DFT results

compound	case	functional	remark	average length of the stretching bonds [Å]
hydroxylated α-cristobalite SiO₂(101) (single silanols, 4.9 OH/nm²)	band of the O-H stretch of weakly hydrogen-bonded OH bonded to Si (the higher in wavenumber of 2 such; one mode per cell) at the reacting site after the step O-MoOCl3* + NH3 → O-MoOCl2(NH2)* + HCl (earlier: MoOCl4 binds at O-H and loses Cl as HCl), in-plane cell area of 1.6 nm²	PBEsol	the product may have lower forms	0.978